Calculations on the Sr$_2$Rh(111) surface [Fm$\bar{3}$m, #225] (terminated by Sr over Rh) with DFT (r2SCAN) yield a shift of the outer Sr atoms toward the vacuum, relative to the slab midplane of 0.15 angstrom.
Calculations on the Mg$_2$Ni$_3$P(10$\bar{1}$1) surface [R$\bar{3}$m, #166] (terminated by half a plane of Mg over Ni) with DFT (r2SCAN) yield an electron work function of 4.04 eV.
With PBE0, we obtain for the (Sr$_\text{Hf}$ + Lu$_\text{Hf}$) complex in monoclinic HfO$_2$ (remark: the host may rearrange around Lu_Hf–Sr_Hf(-1); the host may rearrange around Sr_Hf(0)) an association energy (positive = bound) for (Lu$_\text{Hf}$-Sr$_\text{Hf}$)$^{1-}$ formed from Lu$_\text{Hf}^{1-}$ + Sr$_\text{Hf}^{0}$ of 0.57 eV.
Calculations on the Ba$_2$Cu$_2$ThS$_5$(001) surface [C2/m, #12] (terminated by Cu over BaS, from the bulk band edges) with DFT (r2SCAN) yield an electron affinity (EA) of 2.85 eV.